Ge₂AsS₂ [C2/m], electron carriers; r2SCAN + SOC (remark: The undoped crystal's own electrons and holes change the coefficient by 10 μV/K or more up to 10²¹ per cm³ at 300 K, up to 10²¹ at 600 K and up to 10²¹ at 900 K, and the second set's often at heavier doping and lower temperature too. Those values, of which some even have their sign reversed, hang on the overlap, and on giving electrons and holes the same relaxation time. r2SCAN can close a real gap. HSE06 gives these bands no gap); 300 K Seebeck coefficient when doped to 1e+18 carriers per cubic centimeter: 6 uV/K; 300 K Seebeck coefficient when doped to 1e+19 carriers per cubic centimeter: 6 uV/K; 300 K Seebeck coefficient when doped to 1e+20 carriers per cubic centimeter: 6 uV/K; 300 K Seebeck coefficient when doped to 1e+21 carriers per cubic centimeter: 9 uV/K
BaPt₂P₃ [P2₁/c], holes; HSE06 + SOC; 300 K Seebeck coefficient when doped to 1e+18 carriers per cubic centimeter: 413 uV/K; 300 K Seebeck coefficient when doped to 1e+19 carriers per cubic centimeter: 226 uV/K; 300 K Seebeck coefficient when doped to 1e+20 carriers per cubic centimeter: 115 uV/K; 300 K Seebeck coefficient when doped to 1e+21 carriers per cubic centimeter: 54 uV/K
MgZn3O4 [Pmn21], holes; r2SCAN + SOC; 300 K Seebeck coefficient when doped to 1e+18 carriers per cubic centimeter: 676 uV/K; 300 K Seebeck coefficient when doped to 1e+19 carriers per cubic centimeter: 479 uV/K; 300 K Seebeck coefficient when doped to 1e+20 carriers per cubic centimeter: 289 uV/K; 300 K Seebeck coefficient when doped to 1e+21 carriers per cubic centimeter: 129 uV/K
Td-WTe₂, electron carriers; HSE06 + SOC; 300 K Seebeck coefficient when doped to 1e+18 carriers per cubic centimeter: -7 uV/K; 300 K Seebeck coefficient when doped to 1e+19 carriers per cubic centimeter: -14 uV/K; 300 K Seebeck coefficient when doped to 1e+20 carriers per cubic centimeter: -58 uV/K; 300 K Seebeck coefficient when doped to 1e+21 carriers per cubic centimeter: -21 uV/K
Ag₄(SO₄)Te [P2₁3], electron carriers; r2SCAN + SOC; 300 K Seebeck coefficient when doped to 1e+18 carriers per cubic centimeter: -356 uV/K; 300 K Seebeck coefficient when doped to 1e+19 carriers per cubic centimeter: -171 uV/K; 300 K Seebeck coefficient when doped to 1e+20 carriers per cubic centimeter: -50 uV/K
SrZnAs2O7 [P21/c], holes; HSE06 + SOC (remark: The holes are so heavy that they may hop rather than move in bands, which the calculation assumes); 300 K Seebeck coefficient when doped to 1e+18 carriers per cubic centimeter: 757 uV/K; 300 K Seebeck coefficient when doped to 1e+19 carriers per cubic centimeter: 559 uV/K; 300 K Seebeck coefficient when doped to 1e+20 carriers per cubic centimeter: 361 uV/K; 300 K Seebeck coefficient when doped to 1e+21 carriers per cubic centimeter: 166 uV/K
C₄H₁₈Cl₆Hg₃N₂O₂S₂ [P-1], holes; HSE06 + SOC (remark: The holes are so heavy that they may hop rather than move in bands, which the calculation assumes); 300 K Seebeck coefficient when doped to 1e+18 carriers per cubic centimeter: 711 uV/K; 300 K Seebeck coefficient when doped to 1e+19 carriers per cubic centimeter: 513 uV/K; 300 K Seebeck coefficient when doped to 1e+20 carriers per cubic centimeter: 314 uV/K; 300 K Seebeck coefficient when doped to 1e+21 carriers per cubic centimeter: 111 uV/K
AgNO₃ [R3m], electron carriers; r2SCAN + SOC; 300 K Seebeck coefficient when doped to 1e+18 carriers per cubic centimeter: -514 uV/K; 300 K Seebeck coefficient when doped to 1e+19 carriers per cubic centimeter: -318 uV/K; 300 K Seebeck coefficient when doped to 1e+20 carriers per cubic centimeter: -141 uV/K; 300 K Seebeck coefficient when doped to 1e+21 carriers per cubic centimeter: -41 uV/K
fcc ScH₃, electron carriers; r2SCAN + SOC (remark: The undoped crystal's own electrons and holes change the coefficient by 10 μV/K or more up to 10²¹ per cm³ at 300 K, up to 10²¹ at 600 K and up to 10²¹ at 900 K, and the second set's often at heavier doping and lower temperature too. Those values hang on the overlap, and on giving electrons and holes the same relaxation time. r2SCAN can close a real gap. HSE06 gives these bands no gap); 300 K Seebeck coefficient when doped to 1e+18 carriers per cubic centimeter: -7 uV/K; 300 K Seebeck coefficient when doped to 1e+19 carriers per cubic centimeter: -7 uV/K; 300 K Seebeck coefficient when doped to 1e+20 carriers per cubic centimeter: -8 uV/K; 300 K Seebeck coefficient when doped to 1e+21 carriers per cubic centimeter: -10 uV/K
chalcopyrite CuGaS₂ [I-42d], electron carriers; r2SCAN + SOC; 300 K Seebeck coefficient when doped to 1e+18 carriers per cubic centimeter: -274 uV/K; 300 K Seebeck coefficient when doped to 1e+19 carriers per cubic centimeter: -108 uV/K; 300 K Seebeck coefficient when doped to 1e+20 carriers per cubic centimeter: -30 uV/K
ordered MgTe₀.₈S₀.₂ [I-4m2], holes; r2SCAN + SOC; 300 K Seebeck coefficient when doped to 1e+18 carriers per cubic centimeter: 484 uV/K; 300 K Seebeck coefficient when doped to 1e+19 carriers per cubic centimeter: 294 uV/K; 300 K Seebeck coefficient when doped to 1e+20 carriers per cubic centimeter: 147 uV/K; 300 K Seebeck coefficient when doped to 1e+21 carriers per cubic centimeter: 57 uV/K
C₆H₄Cu₂N₄S₂ [P2₁/c], electron carriers; HSE06 + SOC; 300 K Seebeck coefficient when doped to 1e+18 carriers per cubic centimeter: -722 uV/K; 300 K Seebeck coefficient when doped to 1e+19 carriers per cubic centimeter: -524 uV/K; 300 K Seebeck coefficient when doped to 1e+20 carriers per cubic centimeter: -325 uV/K; 300 K Seebeck coefficient when doped to 1e+21 carriers per cubic centimeter: -125 uV/K